Crystal & Symmetry & Case & Functional & Surface formation energy [J m-2] \\
\hline
SrCaAgIO6 & P21 & (101) surface & DFT-r2SCAN & 0.76 \\
C$_{32}$H$_{34}$BO$_4$N & P1, no. 1 & (11$\bar{1}$) surface & r2SCAN+D4 & 0.12 \\